First-principles data

1. Cd2MgSe3 in Imm2: PET-OMat-S (machine-learned potential) (remark: without LO-TO splitting) top optical phonon 267 cm⁻¹
2. MoRuRhSi in I4/mmm: DFT (PBEsol) (remark: doubtful: the cell and its end members may not have kept one structure) energy of mixing from MoRu2Si and MoRh2Si in the P4/mmm structure -27.68 meV/atom
3. Sc2SbTe in P-6m2: optPBE-vdW computed band gap 0.00 eV
4. MgPd2Ag3 in P6/mmm: DFT (r2SCAN) density of states within about 0.2 eV of the Fermi level 0.281 states/eV per atom
5. AuGaTe2 in I-42d: r2SCAN+SOC energy of formation -0.25 eV per atom
6. TaZnAg in P4/nmm: hybrid DFT (HSE06) (remark: doubtful: it includes the strain energy of another functional's geometry) energy of formation 0.01 eV per atom
7. NbMoSi4 in C2/m: hybrid DFT (HSE06) computed band gap 0.00 eV
8. Ba2CaRuSe6 in I4/m: hybrid DFT (HSE06) net moment 0.00 μB per atom
9. KAgTiF6 in P312: DFT (LDA) energy of formation -2.92 eV per atom
10. Hf3PtSe8 in P-3m1, +1.6% isotropic strain within the (0001) plane: rVV10 volume 25.5 Å³ per atom
11. K2AlInO4 in P2/m: MACE-MPA-0+D3(BJ) (machine-learned potential) bulk modulus 109 GPa
12. 9R-BaRuO3 in R-3m, +1.8% shear strain between [1-100] and [11-20]: DFT (PBEsol) density of states within about 0.4 eV of the Fermi level 0.589 states/eV per atom, energy relative to the unstrained cell 0.724 meV/atom, shear stress 0.944 GPa
13. Rh3CoGa2 in P2/m: HISS volume 13.3 Å³ per atom
14. FeB-type TiSi in Pnma: r2SCAN-L volume 14.7 Å³ per atom
15. SrLa2Hg3 in P4/mmm: HSEsol lowest optical phonon at the zone centre (negative if imaginary) 42.35 cm⁻¹
16. LaAgTe in P4/nmm: hybrid DFT (HSE06) lowest optical phonon at the zone centre (negative if imaginary) 39.26 cm⁻¹
17. Ni4AuGa3 in P4/mmm: DFT (PBEsol) elastic constant C33 205.8 GPa, elastic constant C44 84.88 GPa, Poisson's ratio (Hill average) 0.386, longitudinal speed of sound in a polycrystal 4.736 km/s, transverse speed of sound in a polycrystal 2.044 km/s, elastic Debye temperature 297.5 K
18. Sr2BN2Cl in R-3m: DFT (r2SCAN) mean electron mass 0.43 electron masses
19. Si7C in Pmm2, -2.4% [010] uniaxial strain: DFT (PBEsol) volume 16.9 Å³ per atom
20. Ag2InGaS4 in I-4: hybrid DFT (HSE06) computed band gap 1.83 eV
21. LaPb2 in I41/amd: DFT (LDA) volume 31.1 Å³ per atom
22. KNaLi2Se2 in P4mm: r2SCAN+D3(BJ) mean electron mass 0.29 electron masses
23. CaTiF6 (calcium fluorotitanate) in Fm-3m: hybrid DFT (HSE06) computed band gap 7.07 eV
24. In2Al2NP3 in Pmm2: GFN1-xTB (tight binding) volume 21.1 Å³ per atom